Simulation summary

With HSE06 on r2SCAN geometries, we obtain for an O atom (bonded to 1 In, 1 Ga and 1 Zn; 1.92 Å from the defect) at interstitial H (charge +1; as a hydroxyl; nearest metals Ga at 2.3 Å, Zn at 2.6 Å, Zn at 2.8 Å, Ga at 3.3 Å and In at 3.5 Å) in amorphous InGaZnO4 of low density (5.24 g/cm³) (remark: such values missed their lab check; a learned potential made the glass) a quadrupole coupling C_Q of ¹⁷O of 2.94 MHz. Calculations on an O atom (bonded to 2 In, 1 Ga and 1 Zn; 3.00 Å from the defect) at interstitial H (charge -1; as a hydroxyl; nearest metals Zn at 2.5 Å, Zn at 2.6 Å, Ga at 2.7 Å, In at 2.8 Å and Ga at 3.0 Å) in amorphous phase of In-Ga-Zn-O with 2:1:1 cation stoichiometry with r²SCAN (remark: such values missed their lab check; a learned potential made the glass; the structure isn't a minimum in HSE06; metals trap two of the electrons, and in HSE06 such forms are almost never as stable as charge +1; includes a lasting rearrangement of the glass) yield a quadrupole coupling C_Q of ¹⁷O of 1.57 MHz and a field-gradient asymmetry η of 0.83. Calculations on an O atom (bonded to 2 In and 2 Zn; 3.73 Å from the defect) at interstitial H (charge -1; as H on metal; nearest metals In at 1.8 Å, In at 2.1 Å, Zn at 2.6 Å, Ga at 3.1 Å and In at 3.2 Å) in amorphous phase of In-Ga-Zn-O with 3:1:2 cation stoichiometry with r²SCAN (remark: such values missed their lab check; a learned potential made the glass; usually not the lowest form at this charge) yield a quadrupole coupling C_Q of ¹⁷O of 2.47 MHz and a field-gradient asymmetry η of 0.44. Calculations on an O atom (bonded to 4 Zn; 3.85 Å from the defect) at an O vacancy (charge +2; the missing O was bonded to 2 In and 2 Zn; nearest metals In at 2.1 Å, Zn at 2.6 Å, Zn at 2.6 Å, In at 2.7 Å and Zn at 3.2 Å) in a-InZnO (In:Zn = 1:3) with r²SCAN (remark: such values missed their lab check; a learned potential made the glass; includes a lasting rearrangement of the glass) yield a quadrupole coupling C_Q of ¹⁷O of 1.84 MHz and a field-gradient asymmetry η of 0.79. With r²SCAN, we obtain for an O atom (bonded to 3 Ga; 3.73 Å from the defect) at an O vacancy (charge +2; the missing O was bonded to 3 Ga; nearest metals Ga at 1.9 Å, Ga at 2.1 Å, Ga at 2.3 Å, Ga at 3.0 Å and Ga at 3.1 Å) in amorphous Ga2O3 (remark: such values missed their lab check; a learned potential made the glass; includes a lasting rearrangement of the glass) a quadrupole coupling C_Q of ¹⁷O of 5.09 MHz and a field-gradient asymmetry η of 0.50. With HSE06 on r2SCAN geometries, we obtain for an O atom (bonded to 2 Ga and 1 Zn; 4.00 Å from the defect) at an O vacancy holding two H (charge 0; as two H on metals; the missing O was bonded to 4 Zn; nearest metals Zn at 1.9 Å, Zn at 2.0 Å, Zn at 2.1 Å, Zn at 2.1 Å and Zn at 3.7 Å) in amorphous phase of In-Ga-Zn-O with 1:1:4 cation stoichiometry (remark: such values missed their lab check; a learned potential made the glass; includes a lasting rearrangement of the glass) a quadrupole coupling C_Q of ¹⁷O of 5.31 MHz. With r²SCAN, we obtain for an O atom (bonded to 1 In and 2 Ga at 1.87 to 2.20 Å) in a-InGaO (In:Ga = 1:1) (defect-free, quenched sample 4) (remark: such values missed their lab check; a learned potential made the glass) a quadrupole coupling C_Q of ¹⁷O of 3.56 MHz and a field-gradient asymmetry η of 0.89. Calculations on an O atom (bonded to 3 Ga at 1.85 to 1.95 Å) in amorphous Ga-Zn oxide (Ga:Zn = 2:1) (defect-free, quenched sample 1) with r²SCAN (remark: such values missed their lab check; a learned potential made the glass) yield a quadrupole coupling C_Q of ¹⁷O of 6.45 MHz and a field-gradient asymmetry η of 0.24. Calculations on an O atom (bonded to 1 In, 1 Ga and 2 Zn at 1.89 to 2.52 Å) in amorphous phase of In-Ga-Zn-O with 2:1:3 cation stoichiometry (defect-free, quenched sample 1) with HSE06 on r2SCAN geometries (remark: such values missed their lab check; a learned potential made the glass; the sign means little, as η is near 1) yield a quadrupole coupling C_Q of ¹⁷O of 3.47 MHz. With HSE06 on r2SCAN geometries, we obtain for an O atom (neighbours Ga at 1.83 Å (which has 4 O), Zn at 2.06 Å (4 O), In at 2.14 Å (5 O), Zn at 2.16 Å (5 O); 2.58 Å from the defect) at an O vacancy (charge +2; the missing O was bonded to 2 In and 1 Ga; nearest metals In at 2.2 Å, Ga at 2.3 Å, In at 2.6 Å, In at 3.0 Å and Ga at 3.4 Å) in amorphous In-Ga-Zn oxide (In:Ga:Zn = 3:2:1) (remark: such values missed their lab check; a learned potential made the glass) a quadrupole coupling C_Q of ¹⁷O of 2.70 MHz and a field-gradient asymmetry η of 0.61. With r²SCAN, we obtain for an O atom (bonded to 1 Ga and 3 Zn; 2.85 Å from the defect) at interstitial H (charge -1; as a hydroxyl; nearest metals Ga at 2.3 Å, Zn at 2.5 Å, Zn at 2.8 Å, Zn at 2.9 Å and Zn at 3.0 Å) in amorphous Ga-Zn oxide (Ga:Zn = 1:1) (remark: such values missed their lab check; a learned potential made the glass; metals trap two of the electrons, and in HSE06 such forms are almost never as stable as charge +1; includes a lasting rearrangement of the glass) a quadrupole coupling C_Q of ¹⁷O of -3.34 MHz and a field-gradient asymmetry η of 0.04. With r²SCAN, we obtain for an O atom (bonded to 3 In and 1 Zn; 3.86 Å from the defect) at interstitial H (charge +1; as a hydroxyl; nearest metals Ga at 2.5 Å, Zn at 2.6 Å, In at 2.8 Å, In at 2.8 Å and In at 3.0 Å) in amorphous phase of In-Ga-Zn-O with 2:2:1 cation stoichiometry (remark: such values missed their lab check; a learned potential made the glass) a quadrupole coupling C_Q of ¹⁷O of -2.56 MHz and a field-gradient asymmetry η of 0.74. With HSE06 on r2SCAN geometries, we obtain for an O atom (bonded to 3 In and 1 Zn at 2.04 to 2.20 Å) in amorphous phase of In-Ga-Zn-O with 4:2:3 cation stoichiometry (defect-free, quenched sample 1) (remark: such values missed their lab check; a learned potential made the glass; the sign means little, as η is near 1) a quadrupole coupling C_Q of ¹⁷O of 2.45 MHz. Calculations on an O atom (bonded to 3 In at 2.06 to 2.23 Å) in amorphous In2O3 (defect-free, quenched sample 4) with r²SCAN (remark: such values missed their lab check; a learned potential made the glass) yield a quadrupole coupling C_Q of ¹⁷O of 5.57 MHz and a field-gradient asymmetry η of 0.59. With r2SCAN with semicore states, we obtain for an O atom (bonded to 4 In at 2.10 to 2.31 Å) in amorphous phase of In-Ga-Zn-O with 4:1:1 cation stoichiometry (defect-free, quenched sample 2) (remark: such values missed their lab check; a learned potential made the glass; the sign means little, as η is near 1) a quadrupole coupling C_Q of ¹⁷O of -2.33 MHz. With HSE06 on r2SCAN geometries, we obtain for an O atom (of a hydroxyl; neighbours Zn at 1.89 Å (which has 4 O), Zn at 1.94 Å (4 O), In at 2.29 Å (6 O); H at 1.002 Å; 1.0 Å from the defect) at interstitial H (charge -1; as a hydroxyl; nearest metals Zn at 2.6 Å, Zn at 2.6 Å, Ga at 2.6 Å, Ga at 2.6 Å and In at 2.9 Å) in amorphous phase of In-Ga-Zn-O with 1:1:2 cation stoichiometry (remark: such values missed their lab check; a learned potential made the glass; metals trap two of the electrons, and in HSE06 such forms are almost never as stable as charge +1; includes a lasting rearrangement of the glass) a quadrupole coupling C_Q of ¹⁷O of -4.54 MHz and a field-gradient asymmetry η of 0.38.